[r²SCAN] CsCl-type CaO: distance to the convex hull = 477 meV atom⁻¹, E_coh = 5.20 eV atom⁻¹, mass density = 3.81 g/cm3; vs experimental value: CaO (Fm-3m): cohesive energy = 5.5 eV per atom (from formation heats), density = 3.32 g/cm³ (293 K, approximate)
[r²SCAN] Ca2AgZn3Ge4 (space group P-4m2): Drude plasma energy ħΩ_p = 4.57 eV, rms Fermi velocity ⟨v_F²⟩^(1/2) = 7.58 ×10⁵ m/s, resistivity–mean free path product (ρλ) = 20.1 ×10⁻¹⁶ Ω m², lowest Drude plasma frequency = 2.51 eV, Drude plasma energy (maximum over directions) = 5.31 eV, resistivity–mean free path product along the best axis = 15.1 ×10⁻¹⁶ Ω m²